Formula	Space group	Case	Theory	Remark	Result
Hf3Pt2	P-3m1	-	AM05	-	mean atomic volume 20.3 Å³/atom
Ti6Al3C2N	Cm	+2.4% (010) biaxial strain, out-of-plane dimension fixed	DFT (PBEsol)	-	DOS within ~0.4 eV of E_F 0.463 states/eV per atom; E_strain 16.66 meV atom⁻¹; average in-plane stress (σ_xx + σ_yy)/2 (tensile > 0) 7.875 GPa
RbKZn2Bi2	P-3m1	-	PET-OMat-S (machine-learned potential)	without LO-TO splitting	highest Γ-point phonon frequency 157 cm^-1
CsIF6	R-3	-	PBEsol+D3(BJ)	doubtful: it includes the strain energy of another functional's geometry	heat of formation -2.11 eV/atom